amorphous InGaZnO4 of low density (5.24 g/cm³), O atom (bonded to 1 In, 1 Ga and 1 Zn; 3.23 Å from the defect) at interstitial H (charge -1; as a hydroxyl; nearest metals Zn at 2.5 Å, In at 2.7 Å, In at 2.9 Å, Zn at 3.0 Å and In at 3.4 Å) by r²SCAN (remark: such values missed their lab check; a learned potential made the glass; the structure isn't a minimum in HSE06; it may ionize in a larger cell; metals trap two of the electrons, and in HSE06 such forms are almost never as stable as charge +1) => quadrupole coupling C_Q of ¹⁷O -2.32 MHz, field-gradient asymmetry η 0.63